formula & symmetry & system & method & remark & result \\
\hline
bare AlN(10-10) & - & C atom (bonded to O and Mo, and to N of the surface; C-O 1.33 Å, C-Mo 2.22 Å, C-surface N 1.35 Å) of intact adsorbed Mo(CO)6, coverage 1.08 per nm² & HSE06 ΔSCF on r2SCAN+rVV10 geometries & its lab check passed, but had no case like this; a bond of the surface opens; less sure, as electrons probably drifted into a level that the hole pulls down & C 1s binding energy (referenced to the vacuum level of the adsorbate-free surface, calibrated to one measured line) 291.10 eV \\
CuAu & P4/mmm & (110) surface, L10 structure, 17.1 Å slab, relaxed in the 1×1 cell, cut between atomic planes 1.42 Å apart, with Cu outermost on one side and Au on the other, on the side cut with Cu outermost, for the Au atom 1.15 Å below the outermost atom & r²SCAN & - & outward relaxation relative to the bulk-terminated position 0.05 Å; displacement parallel to the surface from the ideal bulk site 0.00 Å; net Bader charge -0.42 e; minimum Au-Cu distance 2.564 Å \\
hydroxylated monoclinic HfO2(-111), with 2.3 terminal OH and 2.3 bridging OH per nm² & - & ordered monolayer of the aminosilane C10H17NSi (O-H* + R-SiMe2(NMe2) → O-SiMe2R* + HNMe2, R = phenyl), 2.29 molecules per nm², 1 per cell & optB88-vdW on rev-vdW-DF2 geometries & this kind of calculation missed its lab check; such changes were mostly too negative & work function change upon coating (vacuum level shift, no band bending) -0.18 eV \\
the reaction SiH3CH3* → SiH2CH3* + H* on Si-terminated CoSi2(111) precovered with 3.4 acac per nm² & - & 1.49 nm² cell, acac: acetylacetonate & r2SCAN+rVV10//rev-vdW-DF2 & the same calculation in rev-vdW-DF2 missed its lab check on clean surfaces' barriers; the surface itself rearranges; the layer has a lower arrangement that the search missed & forward barrier E_a,fwd, referenced to the adsorbed reactant 1.37 eV \\
α-quartz silicon dioxide & - & Sn-F pair (Sn_Si–F_O), charge 0, C1 symmetry, local vibrational mode: the only one, mainly a stretch of Si-F, in a phonon gap & r²SCAN & - & fractional contribution of the defect's fluorine atom to the kinetic energy of the mode 0.46; fraction of the mode's kinetic energy on a Si atom 1.58 Å from the defect's F atom 0.43; inclination to the c axis of the motion of the fluorine atom in the defect 66 degrees \\
pristine Ge(100) in the p(2×2) asymmetric-dimer structure & - & band of the symmetric N-C stretch of CH3 bonded to N (the higher in wavenumber of 2 such; 3 modes per cell) at the reacting site after the step Hf(NMe2)4 → Hf(NMe2)3* + NMe2*, simulation cell of 1.3 nm² & r2SCAN+rVV10 & not checked against measurements; the product may have lower forms & surface-normal component of the infrared intensity per cell 48 km/mol \\
zirconium orthosilicate (ZrSiO₄) & I4₁/amd & Cr dopant on a Zr site & r²SCAN & - & Bader charge of the Cr atom in charge state +2 2.25 e; Bader charge of the Cr atom in charge state +1 2.21 e; Bader charge of the Cr atom in charge state 0 2.15 e; Bader charge of the Cr atom in charge state -1 1.96 e; Bader charge of the Cr atom in charge state -2 1.57 e \\
Y at the Σ5 symmetric tilt grain boundary with [001] tilt axis and (310) GB plane in bcc Mo & - & areal solute density 1/0.78 nm⁻² & RPBE & only its sign in r2SCAN was checked against measurements & Rice-Wang change in work of separation per solute atom, solute at its most stable site on either fracture surface (negative if embrittling) -2.23 eV \\
bare Si(100), with buckled dimers (p(2×2)) & - & reaction AlEt3 → AlEt2* + Et* (dissociative adsorption), 1.18 nm² cell & r2SCAN+rVV10 & - & post-reaction bond distance R(Al-Si) of the newly formed bond 2.45 Å; post-reaction bond distance R(C-Si) of the newly formed bond 1.91 Å \\
sinoite (disilicon dinitride oxide) & - & vanadium dopant on a Si site, charge -1, spin 1, about C1 symmetry, nucleus: Si with 1 O at 1.64 Å and 3 N at 1.67 to 1.74 Å, 3.2 Å from the atom with the most spin & DD-PBE0 on HSE06 geometries & the isotropic part lacks core polarization & ²⁹Si isotropic hyperfine coupling constant -9.87 MHz; anisotropic ²⁹Si hyperfine constant b (A∥ = a + 2b) -0.79 MHz \\
α-In₂Se₃-type In₂S₂Se monolayer ordered S-In-Se-In-S upward & - & polar initial geometry, 4-coordinated metal lower and 6-coordinated metal upper, then relaxed & HSE06 on r2SCAN+rVV10 geometries & not checked against measurements; another form is lower than the polar one & vertical electric polarisation P_2D (upwards taken as positive) -13.40 pC/m; step in the planar-averaged electrostatic potential, upper vacuum minus lower -1.513 V \\
an extra Pd atom in amorphous Ta40W35Si25 & - & relaxed from the largest voids, mean over sites & r²SCAN & not checked against measurements; a learned potential made the glass; the glass settled further at some sites & solution energy with bulk palladium as the reference state 0.17 eV \\
hafnon (hafnium orthosilicate) & - & H-vacancy pair (Hᵢ–V_O), charge state +1 & r²SCAN & the H fills the vacancy & average Bader charge of 2 O atoms 4.3 Å from the defect center -1.47 e \\
4H-carborundum & - & vanadium dopant on a Si site complexed with a C antisite on the Si site, 4H polytype, charge 0, C1 symmetry, atom: the defect's C, with 4 C as neighbours & r²SCAN & - & largest eigenvalue of the on-site force-constant matrix (all other atoms held fixed) 23.2 eV/Å²; middle eigenvalue of the on-site force-constant matrix with all other atoms held fixed 21.0 eV/Å²; on-site force constant along the softest direction (all other atoms fixed) 20.4 eV/Å² \\
polar orthorhombic (Pca21) ZrO2 with Nd on 6.25% of the cation sites and compensating vacancies on 1.56% of the O sites & - & (001) film at -2% biaxial strain, one quasi-random Zr30Nd2O63 cell, single domain, axis 1 the long one and 3 along the polarization as counted from fluorite & r²SCAN & not checked against measurements & elastic stiffness coefficient c11 (Voigt notation) 395 GPa; elastic stiffness coefficient c22 (Voigt notation) 363 GPa; elastic stiffness coefficient c33 (Voigt notation) 388 GPa; elastic stiffness coefficient c23 (Voigt notation) 137 GPa; elastic stiffness coefficient c13 (Voigt notation) 127 GPa; elastic stiffness coefficient c12 (Voigt notation) 173 GPa \\
aqueous cleavage of the Zn-O bond of Zn(OH)(H2O)2-OZn(OH)(H2O)2 (a cluster model of an oxide of In, Ga, Zn or Sn, such as IGZO or ITO) by HF with H3O⁺ & - & route starting with metal binding of the new group, in 1 M pre-associated etchant with 3 extra explicit solvent waters & ωB97M-V/SMD//B3LYP-D4 & this method missed its lab check; the change with temperature is unreliable; the metal has fewer neighbors than in many solids, so may react far more easily than its film; the metal may hold too few waters; ωB97M-V's barriers on metals are below measured ones; forms with a further bridge, which can be much lower, were left out & activation free energy at 80 °C (largest rise from the reactants or any earlier minimum) 33.9 kJ/mol; per-bond log10 TST rate (rate in s⁻¹) for 1 M preassociated etchant at T = 80 °C 7.8 \\
Cu₃Al & Pmmn & vacancy-C pair (V_Al–Cᵢ), cell chosen so that a < b & PBEsol + defect scattering theory & not checked against measurements; only metastable, as the same atoms are lower as a pair; another form has nearly the same energy & average residual resistivity per at.% over crystal directions, dilute limit 11.7 μΩ cm per at.% \\
amorphous In-Zn mixed oxide with a molar In-to-Zn ratio of 1:3 & - & O atom (bonded to 1 In and 3 Zn; 3.91 Å from the defect) at an O vacancy holding two H (charge +2; as one H on metal and a hydroxyl; the missing O was bonded to 4 Zn; nearest metals Zn at 1.9 Å, Zn at 1.9 Å, Zn at 2.1 Å, Zn at 3.2 Å and Zn at 3.4 Å) & HSE06 on r2SCAN geometries & such values missed their lab check; a learned potential made the glass & ¹⁷O QCC (C_Q) 2.86 MHz \\
bixbyite In2O3 & Ia-3 & Mo on In's site next to a vacancy of In, on the In site with 6 O neighbours at a mean 2.19 Å and the In site with 6 O neighbours at a mean 2.19 Å, net spin 0 μB at charge +2 and 1 μB at charge +1, in a metastable form at charge +1 & HSE06 & one charge is never the lowest (negative U); from an extrapolated curve; such values missed their lab check & relaxation energy in charge state +1, from the equilibrium geometry of charge state +2 1.11 eV; Huang–Rhys S of the final charge state +1 after a vertical transition at the geometry of charge state +2 30 \\
amorphous In-Ga mixed oxide with a molar In-to-Ga ratio of 1:2 & - & In atom (with a share of the trapped electrons; neighbours O at 2.08, 2.12 and 2.17 Å; nearest metal Ga at 2.51 Å; 5.37 Å from the defect) at an O vacancy holding one H (charge -1; as H on metal; the missing O was bonded to 3 Ga; nearest metals Ga at 1.6 Å, Ga at 2.1 Å, Ga at 2.9 Å, In at 3.1 Å and In at 3.4 Å) & HSE06 ΔSCF on r2SCAN geometries & not checked against measurements; a learned potential made the glass; metals trap two of the electrons, and in HSE06 such forms are almost never as stable as charge +1; includes a lasting rearrangement of the glass; without the cell's charged background, about 0.2 eV higher per unit of positive charge & XPS chemical shift ΔE_b of the In 3d level relative to its mean in the defect-free film -0.12 eV \\
am-Ga₂O₃ & - & Ga atom (neighbours O at 1.85, 1.87, 1.89 and 2.06 Å; nearest metal Ga at 2.61 Å; 5.06 Å from the defect) at an O vacancy holding one H (charge 0; as H on metal; the missing O was bonded to 3 Ga; nearest metals Ga at 1.5 Å, Ga at 2.0 Å, Ga at 3.0 Å, Ga at 3.2 Å and Ga at 3.3 Å) & HSE06 on r2SCAN geometries & not checked against measurements; a learned potential made the glass; this method's Ga and In couplings were 30 to 70% too small in two measured radicals; the isotropic part lacks core polarization; this form is never the stable one in HSE06 & isotropic hyperfine parameter for ⁶⁹Ga 1076 MHz; smallest-magnitude principal value of the ⁶⁹Ga hyperfine tensor 1035 MHz; intermediate-magnitude principal value of the ⁶⁹Ga hyperfine tensor 1039 MHz; ⁶⁹Ga hyperfine tensor eigenvalue of greatest magnitude 1154 MHz \\
α-aluminium oxide & R3̄c & C-C pair (C_O–C_O), charge +1, spin 1/2, about C1 symmetry, nucleus: C with 1 C at 1.32 Å and 3 Al at 2.02 to 2.09 Å, part of the defect and with the most spin & HSE06 & - & A(¹³C) principal value (smallest in magnitude) -18.2 MHz; middle principal component of the carbon-13 HFC tensor (ordered by magnitude) -22.2 MHz; A(¹³C) principal value (largest in magnitude) 88.3 MHz; part of the ¹³C hyperfine constant a_iso due to core-electron spin polarization -38.1 MHz \\
gas-phase dissociative ionization e⁻ + NbCl4(OSiMe3) → NbCl3(OSiMe3)⁺ + Cl + 2 e⁻ & - & - & PBE0-D3(BJ)//ωB97X-D3(BJ) & not checked against measurements & minimum energy thermochemically required for the reaction at 0 K 9.94 eV \\
wurtzite GaN & P63mc & Li on Ga's site next to interstitial Li, charge 0, spin 1/2, about Cs symmetry, nucleus: Ga with 4 N at 1.91 to 1.97 Å and 1 Li at 2.62 Å, 1.97 Å from the atom with the most spin, mean of 2 alike & DD-PBE0 on HSE06 geometries & - & e²qQ/h for ⁶⁹Ga 20.3 MHz; net spin within the atom's Voronoi cell -0.004 electrons \\
bare ruthenium (0001) substrate & - & band of the umbrella of CH3 bonded to three Ru (2 modes per cell) at the reacting site before the step AlMe2* → AlMe* + Me* (earlier: AlMe3 monomer dissociates at its bond to Me), simulation cell of 1.0 nm² & rev-vdW-DF2 & such values missed their lab check in r2SCAN+rVV10; one Me had left the Al atom beforehand, which the equation doesn't show; other bonds also changed, which the equation doesn't show & intensity-weighted mean harmonic frequency 1156 cm^-1 \\
single chlorine atom adsorbed on a suspended BiOCl monolayer & - & - & HSE06 & - & favoured charge state q for E_F in the middle of the gap -1 e; most positive thermodynamically stable charge 1 e; minimum stable charge state -1 e \\
InGaAs₂ & - & In knock-on, CuAu-ordered ZB, knock-on atom with 4 As neighbours, 144-atom box at 0 K, near-[1̄1̄1̄] recoil (≈3° off), 67° off the nearest bond, undeflected path passing 2.1 Å from the As atom 4.3 Å ahead, single 9.09 eV recoil run & r2SCAN molecular dynamics & may be off, as a trajectory didn't conserve energy well & time of maximum E_pot 225.7 fs; PKA displacement magnitude Δr at maximum E_pot 3.96 Å; minimum As–As pair separation r_min attained in the simulation box 3.21 Å; minimum As–Ga distance reached in the cell 2.29 Å; minimum As–In distance reached in the cell 2.44 Å; minimum Ga–Ga pair separation r_min attained in the simulation box 3.56 Å \\
cubic cadmium(II) telluride & - & tellurium–cadmium divacancy (V_Te–V_Cd), charge 0, atom: Te with 3 Cd at 2.77 to 2.79 Å, 2.5 Å from the defect & r²SCAN & - & ground-state partial charge on tellurium from Bader analysis -0.53 e; Bader charge difference Δq of Te (defective minus pristine crystal) 0.07 e \\
HfO₂ + 6.25 at.% Gd (cation basis), orthorhombic Pbca, antipolar, with 1.56% of O sites empty to balance the dopant charge & - & epitaxially strained to the (111) plane of the polar phase at 0% biaxial strain, in its own lowest-energy orientation, single Hf₃₀Gd₂O₆₃ SQS & r2SCAN+rVV10 & not checked against measurements & film energy relative to the polar orthorhombic phase (Pca2_1) film -15.2 meV per formula unit \\
As₂Se₃ in non-crystalline form & - & one He atom & r2SCAN+rVV10 & not checked against measurements; a learned potential made the glass & solution energy at the most stable site (relative to the free gas, negative if bound, median of 5 cells) 0.02 eV; ZPE-corrected solution energy at the most stable site (relative to the free gas, negative if bound, median of 5 cells) 0.05 eV \\
step SiBr₃N(CH₃)₂* → N(CH₃)₂* + SiBr₃* on the tetragonal polymorph of MoSi₂, (110) facet, Mo/Si-terminated & - & - & r2SCAN+rVV10//rev-vdW-DF2 & the same calculation in rev-vdW-DF2 missed its lab check; only an estimate, as no saddle converged & apparent activation energy relative to the gas-phase reactant -0.96 eV \\
bare TiN(100) & - & Cl atom (in CH3Cl2Si; bonded to Si, and to Ti of the surface; one of 2 alike) of reacted SiMeCl3 (split into CH3Cl2Si (on Ti) and Cl (on Ti)), coverage 0.86 per nm² & r2SCAN ΔSCF on r2SCAN+rVV10 geometries & its lab check passed, but had no case like this; other products may be lower & Cl 2p3/2 BE (vs. E_F, one-point calibration to experiment) 199.83 eV \\